Calculated properties

Task: estimate the SevenNet-0 (machine-learned potential) result for MoSiC$_2$ [#115] (under 7.5 GPa pressure).
Answer: lowest optical phonon at the zone centre (negative if imaginary) 156.5 cm⁻¹

Q: What does PBEsol give for NaBe$_4$Sb$_3$ [#166]?
A: The volume is 19.9 Å³ per atom.

Task: estimate the r2SCAN result for MoCr$_5$AlGa [#25].
Answer: longest distance from Al to its first shell of neighbours 2.643 Å

Experiment gives unstrained ZnS (hexagonal (C6v)) an electron mass of 0.28 m_e (single crystal).
Q: What does WC give for 15R-ZnS (applied [1-100]–[11-20] shear of +1.5%)?
A: The mean electron effective mass is 0.17 electron masses.

Task: estimate the TASK result for Na$_3$CrO$_4$ [#121].
Answer: density of states within about 0.2 eV of the Fermi level 0.516 states/eV per atom, spin polarisation near the Fermi level 100 % and largest spin moment on one atom 1.069 μB

Q: What does HSE06 give for Sn$_7$S$_2$Se$_2$Te$_3$ [#12] (fixed Pb$_7$S$_2$Se$_2$Te$_3$ cell)?
A: The computed smallest direct gap is 0.258 eV.

Q: What does HSE06 give for Co$_2$Cu$_2$Al$_3$ [#107]?
A: The net magnetic moment is 0.37 μB per atom.

Q: What does r2SCAN give for SnHg$_3$STe$_3$ [#156]?
A: The volume is 34.0 Å³ per atom.